DFT results

According to r2SCAN+U, Cs2KVOF5 [I4mm] has an ab-plane effective electron mass of 9.8 m_0 and an electron effective mass me* along the c direction of 13 m_0.

According to r²SCAN, PbP6N12H4 [Fmm2] has an electron effective mass mn* (density of states) of 2.9 m_0, an effective density of states for electrons at T = 300 K of 1.2e+20 cm^-3, a CB1–CB2 separation of 0.21 eV, a hole mass of 3.0 m_0, a valence band DOS mass of 3.7 m_0 and a valence band effective density of states Nv at 300 K of 1.8e+20 cm^-3.